PBEsol (partly with r2SCAN force constants) + T-matrix and Boltzmann transport predicts that Ba incorporated on the In sublattice (Ba(In)) in bixbyite In₂O₃ (indium site of S₆ point symmetry, charge q = -1, scattering from mobile carriers omitted, [defect] = 1 × 10²⁶ m⁻³) (remark: the same calculation in r2SCAN missed its lab check on dopants that give free carriers; the defect's scattering is probably a little low; rough, as an atom is too loosely held to be harmonic) has a k_L (T = 300 K, boundary scattering length 20 nm) of 3.20 W m⁻¹ K⁻¹, a k_L (T = 300 K, boundary scattering length 100 nm) of 4.89 W m⁻¹ K⁻¹ and a k_L (T = 300 K, boundary scattering length 1000 nm) of 7.31 W m⁻¹ K⁻¹. PBEsol (partly with r2SCAN force constants) + T-matrix and Boltzmann transport gives the Co interstitial (Coᵢ) in 2H-AlN (-1 charge state, 1 × 10²⁰ defects per cm³, excluding phonon scattering by free carriers) (remark: the same calculation in r2SCAN missed its lab check on dopants that give free carriers; the defect's scattering is probably a little low; from a small supercell, whose images affect the defect strongly) a κ_lat perpendicular to c at 300 K of 125 W m⁻¹ K⁻¹ and a lattice thermal conductivity along the c axis at 300 K of 124 W m⁻¹ K⁻¹. HSE06 (partly with r2SCAN force constants) + T-matrix and Boltzmann transport gives Mn incorporated on the Si sublattice (Mn(Si)) in beta-SiC (charge q = 0, 2S = 3, n_def = 1×10²⁰ cm⁻³) (remark: the same calculation in r2SCAN missed its lab check; leaves out scattering by the defect's spin or reorientation; rough, as its electronic state depends on the k-points; rough, as a distortion around the defect is nearly unstable) a lattice thermal conductivity at 300 K with defect scattering from the mass difference only of 342 W m⁻¹ K⁻¹ and a phonon thermal conductivity at 300 K with defect-induced force-constant changes but no mass difference of 101 W m⁻¹ K⁻¹.